Simulation summary

With PBEsol, we obtain for PbAgLu [No. 216] a logarithmic mean energy of the phonons that couple, with spin-orbit coupling of 8.7 meV and a product of λ and the phonons' mean square energy, with spin-orbit coupling of 12 meV².
With HSE06, we obtain for Li5Si3B5O16 [No. 81] a calculated band gap of 8.14 eV.
Calculations on RuPSe [P21/c] with r2SCAN yield a formation energy of -0.54 eV per atom.
With r2SCAN, we obtain for TaSc3C2 [No. 166] (remark: the magnetic order is undecided) a largest atomic moment of 0.49 μB, a magnetisation of 0.00 T, a size of the spin polarisation at Fermi level of 0.0 % and a lead of parallel spins over the best other order of -1 meV per magnetic atom.
With r²SCAN+rVV10, we obtain for K4SbTe7 [No. 115] a density of 4.35 g/cm³, an energy above competing phases of 124 meV/atom, a cohesive energy of 2.62 eV/atom and a states at Fermi level of 0.35 per eV per atom.
With r2SCAN, we obtain for CsZnAs [Imma] (gap: HSE06, wavelength: 589, thickness: 500) a calculated Kane energy of the transition across the least direct gap of 1.44 eV.
Calculations on CsBe2Cl5 [P31m] with r²SCAN+rVV10 yield a static dielectric constant of 5.1.
With HSE06, we obtain for 2H-NbLiS2 a calculated least direct gap of 1.98 eV.
Calculations on Cu2LiS2 [No. 139] with r2SCAN yield a calculated band gap of 0.00 eV.
With r²SCAN+rVV10, we obtain for ZnO a lowest optical vibration at Γ of 90 cm⁻¹, a highest vibration at Γ, with the longitudinal shift of 573 cm⁻¹ and a mean frequency of the polar vibrations of 397 cm⁻¹.
Calculations on NiScSi2 [No. 63] with r2SCAN yield a volume of 14.7 Å³ per atom.
Calculations on NaBi(CO3)2 [R-3] with HSE06, on the structure from r²SCAN, of the electrons alone, at long wavelengths yield a refractive index in HSE06 of 1.788 and a birefringence in HSE06 of 0.332.
Calculations on Be3WN4 [P-43m] with r2SCAN yield a density of 6.20 g/cm³, an energy above competing phases of 21 meV/atom and a cohesive energy of 5.77 eV/atom.
With r2SCAN, we obtain for AuBaH [No. 63] a formation energy of -0.68 eV per atom.
With r²SCAN+rVV10, we obtain for BaSrSb3 [Imm2] a density of 5.75 g/cm³, an energy above competing phases of 43 meV/atom, a cohesive energy of 3.48 eV/atom and a states at Fermi level of 0.40 per eV per atom.
With r²SCAN+rVV10, we obtain for Sr2CN2F2 [No. 164] a lowest optical vibration of 68 cm⁻¹, a highest vibration at Γ, with the longitudinal shift of 2185 cm⁻¹ and a total width of the hyperbolic ranges of 125 cm⁻¹.